r2SCAN predicts that Mg2Ni3Ge in P63/mmc has a mean net atomic charge of Mg from Bader analysis of 1.59 e, a mean net atomic charge of Ni from Bader analysis of -0.87 e and a mean net atomic charge of Ge from Bader analysis of -0.57 e.
r²SCAN+rVV10 predicts that Ra4PbS5 in I4, tetragonal has a Pb–S nearest-neighbor distance of 2.70 Å and a Ra–S nearest-neighbor distance of 3.23 Å.
r²SCAN+U gives Sr4Cu6F19 in I23, cubic an average volume per atom of 12.7 Å³/atom.
r2SCAN predicts that NiIr in R-3m, rhombohedral has a volume-specific absorption cross-section σ_abs/V of a small sphere in H₂O (400–700 nm) of 10 μm²/μm³ and a volume-specific absorption cross-section σ_abs/V of a small sphere in H₂O (700–1350 nm) of 2.4 μm²/μm³.